According to r2SCAN, trigonal SrZnAsH (space group #156) has a density of 5.12 g/cm³, an energy above competing phases of -93 meV/atom and a cohesive energy of 2.97 eV/atom.

At the r2SCAN level, trigonal BaCaMg₄P₄ (space group #164) shows a calculated least direct gap of 2.04 eV.

At the PBE level, NiFeN (space group P4/mmm) shows an energy of formation of 0.0 eV/atom.

At the r2SCAN level, orthorhombic Ba₃SrSn₂O₈ (space group #38) shows a density of 6.39 g/cm³, an energy above competing phases of 10 meV/atom and a cohesive energy of 5.26 eV/atom.

At the r2SCAN level, hexagonal KTcAgH₉ (space group #187) shows an energy of formation of -0.1 eV/atom.

According to HSE06, AgSbF8 (space group C2/m) has a calculated least direct gap of 2.92 eV.

At the r2SCAN+rVV10 level, rhombohedral MgPdBr₆ (space group #148) shows a volume of 26 Å³/atom.

At the r2SCAN+rVV10 level, rhombohedral Cu₂V₃Cl₈ (space group #166) shows a volume of 20 Å³/atom.

At the PBE level, monoclinic Fe₂Hf₅O₁₃ (space group #10) shows a density of 7.38 g/cm³ and a cohesive energy of 7.01 eV/atom.

According to r2SCAN+rVV10, K2Na2Zn2PbGe (space group Pmmn) has a density of 3.86 g/cm³, an energy above competing phases of 46 meV/atom and a cohesive energy of 1.99 eV/atom.

At the PBE level, half-Heusler ScNiBi shows a density of 8.47 g/cm³, an energy above competing phases of -142 meV/atom and a cohesive energy of 4.44 eV/atom.

At the HSE06 with spin-orbit coupling level, monoclinic Na₂BeSnS₄ (space group #7) shows an excess of the least direct gap over the band gap by HSE06 with spin-orbit coupling of 0.00 eV and a narrowing of HSE06's band gap by spin-orbit coupling of 0.01 eV.